First-principles data

At the r2SCAN with half a core hole level, an O atom (neighbours Ga at 1.80 Å (which has 4 O), In at 2.11 Å (5 O), In at 2.13 Å (5 O)) in amorphous InGaZnO4 of low density (4.75 g/cm³) (defect-free, quenched sample 1, 1 eV broadening, energy scale calibrated to ZnO's measured peak) (remark: such values missed their lab check; a learned potential made the glass) shows an E_onset (O K-edge, σ = 0.25 Mb) of 531.79 eV, a center of gravity of the O K-edge absorption from 528 to 548 eV of 538.72 eV, a 1st peak energy in O K-XANES (of 2 peaks) of 533.7 eV and an energy of the 2nd of 2 peaks in the O K-edge XANES of 537.8 eV.